Computed values

Q: What does DFT-HSE06 give for BaLiSeF (space group P4/nmm)?
A: The computed band gap is 4.14 eV.

Task: estimate the DFT-PBEsol result for RuCoSi4 (space group R-3m).
Answer: volume 13.6 Å³ per atom

Task: estimate the DFT-r2SCAN result for Ti4N3O (space group Cmmm) (on the lattice of Ti4C3O).
Answer: density of states within about 0.2 eV of the Fermi level 0.396 states/eV per atom

Task: estimate the AK13 result for BeHg3S4 (space group P-43m).
Answer: computed smallest direct gap 1.608 eV

Task: estimate the HISS result for AlB$_2$Mn$_2$ MAB phase (+2.4% (100) biaxial strain, out-of-plane dimension fixed) (remark: doubtful: the cells may be in different spin or electronic states, so their differences needn't come from the stated change).
Answer: magnetic moment 1.15 μB per atom

Task: estimate the DFT-r2SCAN result for Cd$_2$Mg$_2$SSe$_3$ (space group P3m1).
Answer: bulk modulus 53 GPa

Task: estimate the DFT-HSE06 result for CFe$_7$InN (space group P4/nmm) (remark: doubtful: it includes the strain energy of another functional's geometry).
Answer: formation energy 0.21 eV per atom

Task: estimate the DFT-PBEsol result for Co$_6$Nb$_6$Ta (space group R$\bar{3}$m) (ε$_{biax}$ = -1.5% in the (10$\bar{1}$0) plane).
Answer: density of states within about 0.4 eV of the Fermi level 1.020 states/eV per atom, energy relative to the unstrained cell 9.394 meV/atom and mean in-plane stress, positive in tension -7.126 GPa

Task: estimate the HSE12s result for Co$_2$O$_7$V$_2$ (space group C2/c) (remark: doubtful).
Answer: electron effective mass 2.53 electron masses

Task: estimate the r2SCAN+D3(BJ) result for GaBiSe2Te (space group P3m1).
Answer: formation energy -0.36 eV per atom

Task: estimate the PET-OMat-S (machine-learned potential) result for Co$_2$Mn$_3$Ni$_7$ (space group Pmmm).
Answer: volume 11.2 Å³ per atom

Task: estimate the SevenNet-l3i5 (machine-learned potential) result for Al$_5$RhZr (space group P4/mmm) (ε$_{biax}$ = -0.8% in the (100) plane).
Answer: energy relative to the unstrained cell 1.326 meV/atom and mean in-plane stress, positive in tension -1.550 GPa

Task: estimate the DFT-PBEsol result for Pd$_5$PtSn$_8$ (space group P2/m).
Answer: volume 20.8 Å³ per atom

Task: estimate the AM05 result for NiSn (space group C2/m) (remark: doubtful: it includes the strain energy of another functional's geometry).
Answer: formation energy -0.32 eV per atom
Measurements on NiSn (phase not stated) find a formation enthalpy of -62.7 kJ/mol (298 K).

Q: What does PBEsol+DMFT give for MnIrCoPb (space group F-43m)?
A: The largest lasting moment of a d shell in the paramagnet is 3.835 μB and the largest instantaneous moment of a d shell is 3.948 μB.

Q: What does DFT-HSE06 give for Nb$_4$W$_5$ (space group I4/mmm) (uniaxial [110] strain of +1.2%)?
A: The computed band gap is 0.00 eV.